First-principles data

Calculations on thallium substituting for magnesium in ordered Mg0.5Cd0.5Se (P-4m2, no. 115) with the study of a defect (r2SCAN+rVV10, along one configuration coordinate) yield a width of the defect's emission band at half its height, at 300 K of 0.40 eV and a defect's Huang-Rhys factor of 27.9.
With r2SCAN+rVV10, we obtain for LiNbO3-type lithium tantalate a density of 7.53 g/cm³, an energy above competing phases of -38 meV/atom and a cohesive energy of 6.68 eV/atom. When it is measured, the density is 7.451 g/cm³ (trigonal, 293 K).
With HSEsol, we obtain for Pb15MgTe16 (Im-3m, no. 229) a density of 8.15 g/cm³ and an energy above competing phases of 10 meV/atom.
With r2SCAN+rVV10, we obtain for Ag(C4H6N2S)(NO3) (P21/c, no. 14) a magnetic moment of 0.00 μB/atom.